At the r2SCAN+rVV10 level, a fcc Ni(111)/orthorhombic InGaN2(010) [wurtzite (10-10)] stack (remark: this method failed a lab check: work of separation) shows a work of separation of 2.58 J/m2.
At the r2SCAN level, cubic C4 Ta3 V1 in #221 shows a bulk modulus K of 317 GPa.
At the r2SCAN+rVV10 level, a tetragonal BiOF(001)/cubic MgS(100) stack, lattice match 2 shows a work of separation of 0.529 J/m2, a d_min (film–substrate) of 2.11 angstrom and an interface dipole (ID) of -0.983 eV.
At the r2SCAN+rVV10 with HSE06 band edges level, rhombohedral RbTmS2(10-14) on cubic KZnF3(110) (remark: 4f levels left out) shows a valence-band edge of RbTmS2 above that of KZnF3 of 4.25 eV and a conduction-band edge of RbTmS2 above that of KZnF3 of 1.05 eV.
At the HSE06 + spin-orbit coupling level, the GaSb/AlGaSb (Al fraction 0.4375) heterojunction on GaSb(001) shows a conduction-band edge of Al0.4375Ga0.5625Sb above that of GaSb of 0.335 eV, a valence-band edge of GaSb above that of Al0.4375Ga0.5625Sb of 0.195 eV, a calculated band gap of GaSb of 0.589 eV and a calculated band gap of Al0.4375Ga0.5625Sb of 1.12 eV.
At the HSE06 + spin-orbit coupling level, Zn0.4375Cd0.5625Se/Hg0.25Mg0.75Se on Zn0.375Cd0.625Se(001) shows a conduction-band edge of Hg0.25Mg0.75Se above that of Zn0.4375Cd0.5625Se of 0.176 eV, a valence-band edge of Zn0.4375Cd0.5625Se above that of Hg0.25Mg0.75Se of 0.336 eV, a calculated band gap of Zn0.4375Cd0.5625Se of 1.67 eV and a calculated band gap of Hg0.25Mg0.75Se of 2.18 eV.
At the r2SCAN+rVV10 with HSE06 band edges level, chalcopyrite ZnSnSb2(100) contacted by cubic TaC(100) (remark: this method failed a lab check: a barrier's change between two metals on one substrate) shows a Schottky barrier Φn of 0.293 eV and a Schottky barrier Φp of 0.0696 eV.
At the r2SCAN+rVV10 with HSE06 band edges level, orthorhombic Ca2Sn(001) on ferroelectric orthorhombic ZrO2(100) shows a valence-band edge of Ca2Sn above that of ZrO2 of 4.85 eV and a conduction-band edge of Ca2Sn above that of ZrO2 of -0.270 eV.
According to r2SCAN+rVV10 with HSE06 band edges, cubic CsH(100) on tetragonal PbTiO3(100) has a valence-band edge of CsH above that of PbTiO3 of 0.686 eV and a conduction-band edge of CsH above that of PbTiO3 of 1.05 eV.
According to r2SCAN+rVV10 with HSE06 band edges, rhombohedral NaScO2(10-14) on tetragonal SnO2(110) has a valence-band edge of NaScO2 above that of SnO2 of 0.163 eV and a conduction-band edge of NaScO2 above that of SnO2 of 3.10 eV.
At the r2SCAN+rVV10 with HSE06 band edges level, a bilayer with PtSTe on top of PtSeTe shows a conduction-band edge of PtSTe above that of PtSeTe of -0.0504 eV.
At the r2SCAN+rVV10 level, Pm-3m Sc3InN(100) on Aea2 Si2CN4(100) (remark: this method failed a lab check: work of separation) shows a work of separation of 2.21 J/m2.
At the r2SCAN+rVV10 level, an orthorhombic RuAs2(101)/cubic InP(110) stack shows a work of separation of 1.54 J/m2, a d_min (film–substrate) of 2.30 angstrom and an interface dipole (ID) of -0.0667 eV.
At the r2SCAN+rVV10 with HSE06 band edges level, tetragonal SnO(001) on rock-salt LiF(100) shows a valence-band edge of SnO above that of LiF of 5.23 eV and a conduction-band edge of SnO above that of LiF of -6.38 eV.
According to r2SCAN+rVV10 with HSE06 band edges, chalcopyrite AgGaTe2(101) contacted by delafossite PtCoO2(0001), lattice match 2 (remark: this method failed a lab check: a barrier's change between two metals on one substrate) has a Schottky barrier Φn of 0.848 eV and a Schottky barrier Φp of 0.211 eV.
At the r2SCAN+rVV10 with HSE06 band edges level, rhombohedral Bi2GeTe4(0001) on orthorhombic Al2TiO5(011) shows a valence-band edge of Bi2GeTe4 above that of Al2TiO5 of 2.41 eV and a conduction-band edge of Bi2GeTe4 above that of Al2TiO5 of -1.97 eV.
According to r2SCAN+rVV10, the (011) face of orthorhombic Ba1 S3 Sn1 in #62 has an ionization energy of 5.63 eV.
According to r2SCAN+rVV10 with HSE06 band edges, cubic BaZrO3(110) on tetragonal CdSnP2(110) has a valence-band edge of BaZrO3 above that of CdSnP2 of -2.80 eV and a conduction-band edge of BaZrO3 above that of CdSnP2 of 0.675 eV.
At the r2SCAN+rVV10 with HSE06 band edges level, tetragonal WO3(001) on antiperovskite Sr3BiN(100) shows a valence-band edge of WO3 above that of Sr3BiN of -1.82 eV and a conduction-band edge of WO3 above that of Sr3BiN of -0.876 eV.
At the r2SCAN+rVV10 with HSE06 band edges level, P4/nmm BaHI(001) on F-43m GaAs(110) shows a valence-band edge of BaHI above that of GaAs of -1.06 eV and a conduction-band edge of BaHI above that of GaAs of 1.13 eV.
According to r2SCAN+rVV10 with HSE06 band edges, spinel ZnRh2O4(110) contacted by CsCl-type NdZn(110) (remark: this method failed a lab check: a barrier's change between two metals on one substrate; 4f levels left out) has a Schottky barrier Φn of 1.34 eV and a Schottky barrier Φp of 1.59 eV.
At the r2SCAN level, chalcopyrite cadmium silicon diarsenide shows an elastic shear modulus of 35 GPa and an E of 89 GPa.
At the r2SCAN level, Be3Zn/amorphous HfO2 (remark: a learned potential made the glass; this method failed a lab check: effective work function on HfO₂) shows an effective metal work function of 3.48 eV.
At the r2SCAN+rVV10 level, a trirutile Bi2MgO6(101)/trigonal SiO2(10-10) stack shows a d_min (film–substrate) of 1.61 angstrom.
At the r2SCAN+rVV10 with HSE06 band edges level, hexagonal ZnO(10-10) on orthorhombic BeSiN2(010) shows a valence-band edge of ZnO above that of BeSiN2 of -0.231 eV and a conduction-band edge of ZnO above that of BeSiN2 of -4.21 eV.
At the r2SCAN+rVV10 level, a tetragonal W2B(101)/hexagonal Si3N4(10-10) stack shows a d_min (film–substrate) of 2.01 angstrom and an interface dipole (ID) of -1.05 eV.
According to r2SCAN with HSE06 band edges, an YSi/CdSe(0001) Schottky junction (remark: this method failed a lab check: a barrier's change between two contacts on one III–V crystal; this method failed a lab check: a barrier's change between two nitrides or other such compounds on Si or Ge) has a Schottky barrier Φn of -1.03 eV and a Schottky barrier Φp of 2.44 eV.
At the HSE06 + spin-orbit coupling level, In0.75Ga0.25As/In0.5Ga0.5As0.5625Sb0.4375 on In0.5Al0.5As(001) shows a conduction-band edge of In0.5Ga0.5As0.5625Sb0.4375 above that of In0.75Ga0.25As of 0.349 eV, a valence-band edge of In0.75Ga0.25As above that of In0.5Ga0.5As0.5625Sb0.4375 of -0.447 eV, a calculated band gap of In0.75Ga0.25As of 0.450 eV and a calculated band gap of In0.5Ga0.5As0.5625Sb0.4375 of 0.352 eV.
According to r2SCAN+rVV10, a stannite Ag2ZnSnS4(001)/c-BN(100) stack has a work of separation of 0.784 J/m2, a d_min (film–substrate) of 1.84 angstrom and an interface dipole (ID) of -0.175 eV.
According to r2SCAN+rVV10, a monoclinic Nb2O5(100)/wurtzite-derived Zn2PN3(100) stack has a work of separation of 1.83 J/m2, a d_min (film–substrate) of 2.01 angstrom and an interface dipole (ID) of 1.16 eV.
At the a dielectric-dependent hybrid + spin-orbit coupling level, β-Ga2O3/β-Al1.25Ga0.75O3 on β-Ga2O3(010) shows a conduction-band edge of β-Al1.25Ga0.75O3 above that of β-Ga2O3 of 1.27 eV, a calculated band gap of β-Ga2O3 of 5.04 eV and a calculated band gap of β-Al1.25Ga0.75O3 of 6.37 eV.
At the a learned potential, on a structure that it relaxed and DFT didn't level, trigonal Mg5 Sb4 Sr1 in #164 (partner: Mg(0001), face: (0 0 1)) shows a MLIP work of adhesion Wad with Mg(0001) (MLIP-relaxed structure, no DFT relaxation) of 0.62 J/m2.